rVV10 run on ordered SnS0.75Se0.5Te0.75 (P3m1), neutral S antisite on the Sn site (S_Sn) (site 1 of 4), 36 atoms per supercell finished: N(E) within ~0.4 eV of EF = 0.356 states/eV per atom
DFT (PBEsol) run on TaNb3Mo intermetallic (P-1) (remark: without LO-TO splitting) finished: ω_max(Γ) = 222 1/cm
vdW-DF2 run on T-YNbO4, (1 0 1) slab, 4.7 Å thick finished: electron affinity = 2.58 eV
DFT (r2SCAN) run on In2SbAsSn2S2 (Pm) finished: ρ_calc = 5.183 g/cm3, mean nearest-neighbour distance = 2.669 Å, average distance between Sb and its 4 nearest neighbours = 2.881 Å, average distance between As and its 4 nearest neighbours = 2.751 Å
MS-PBEl run on CoGa2 intermetallic (Cmcm), (0 1 0) slab, 12.6 Å thick (remark: doubtful: it includes the strain energy of another functional's geometry) finished: surface energy per unit area = 1.38 J m⁻²
DFT (r2SCAN) run on Mg4Sn3 (Immm), (100) surface, 6.5 Å film finished: mean nearest-neighbour distance = 2.991 Å, distance between the top and bottom atomic planes of the slab = 5.398 Å, shortest interatomic distance = 2.945 Å
DFT (PBEsol) run on TiTa3RuCo7 intermetallic (R3m), Cu on the Ru site (Cu_Ru), 1 out of 4 finished: energy of substitution = 0.52 eV
DFT (r2SCAN) run on Pd9Ni2Au intermetallic (P4/mmm), neutral Pd antisite on the Au site (Pd_Au), vs. pure elements, 48 atoms/cell finished: formation energy E_f = 0.13 eV
r2SCAN+rVV10 run on CaWO4 (I41/a), V substituting for Ca, 1 in 8 finished: M_tot per cell = 3 Bohr magnetons, largest atomic spin magnetic moment = 2.338 Bohr magnetons
AM05 run on MgIrRhAl (F-43m) finished: N(E) within ~0.4 eV of EF = 0.331 states/eV per atom
GAM run on LiBC (P-6m2) finished: N(E) within ~0.4 eV of EF = 0.057 states/eV per atom, shear modulus (VRH average) = 119.2 GPa, Hill-averaged Young's modulus = 282.3 GPa, c11 = 646.8 GPa, c12 = 85.35 GPa, c13 = -18.84 GPa
DFT (r2SCAN) run on hafnium titanium boride HfTi2B4 (Immm), Zr on the Ti site (Zr_Ti), 1 out of 10 finished: unit-cell edge length a = 3.101 Å, cell length b = 3.379 Å, c-axis lattice parameter = 14.01 Å, doped-site bond distance d_avg, averaged over the 7 nearest neighbours = 2.459 Å, volume change per atom = 1.677 %
r2SCAN+D3(BJ) run on potassium rhodium selenide KRhSe2 (R3m), (11-20) slab, 9.6 Å thick finished: electron affinity = 3.42 eV
DFT (r2SCAN) run on BaPtNiAl5 intermetallic (Imm2), (1 0 0) slab, 4.1 Å thick finished: mean nearest-neighbour distance = 2.465 Å, distance between the top and bottom atomic planes of the slab = 3.238 Å, shortest interatomic distance = 2.316 Å
DFT (PBEsol) run on PbCd3Se2S2 (Cm) finished: incompressibility = 38 GPa
DFT-LDA run on Mg2VO4 (Fd-3m), Pd substituting for V, 1 in 4 finished: N(E) within ~0.4 eV of EF = 0.485 states/eV per atom, spin polarization around the Fermi energy = 28.17 %, M_tot per cell = 1.242 Bohr magnetons, largest atomic spin magnetic moment = 0.472 Bohr magnetons
optB86b-vdW run on SrBi2O6 (P63/mcm), neutral Bi vacancy, 36-atom cell finished: M_tot per cell = 5 Bohr magnetons, largest atomic spin magnetic moment = 0.684 Bohr magnetons
hybrid DFT (HSE06) run on YSc2Cu (Cmcm), (110) surface, 12.7 Å film (remark: doubtful: it includes the strain energy of another functional's geometry) finished: surface energy per unit area = 1.45 J m⁻²
DFT (r2SCAN) run on Rh4Pt (I4/m) finished: N(E) within ~0.4 eV of EF = 1.426 states/eV per atom
DFT (PBEsol) run on AgAuTe (C2/m), (001) surface, 16.7 Å film finished: mean nearest-neighbour distance = 2.675 Å, distance between the top and bottom atomic planes of the slab = 15.12 Å, shortest interatomic distance = 2.633 Å
DFT (r2SCAN) run on ordered AgIn0.5Al0.5Te2 (I-4) finished: unit-cell edge length a = 6.446 Å, c-axis lattice parameter = 12.47 Å
DFT (PBEsol) run on MnRh3Ga2 intermetallic (P-3m1) finished: c13 = 138.7 GPa, c33 = 354.5 GPa, c44 = 86.53 GPa, largest atomic spin magnetic moment = 3.627 Bohr magnetons, polycrystalline Poisson's ratio ν (Hill average) = 0.308, aggregate compressional wave velocity VP = 5.676 km/s
hybrid DFT (HSE06) run on Zr3SiN (Cmcm), (100) surface, 6.9 Å film finished: WF = 3.04 eV
DFT (r2SCAN) run on ordered In0.2Ga0.8Sb (Imm2), (1 0 0) slab, 6.6 Å thick finished: ionization potential = 4.82 eV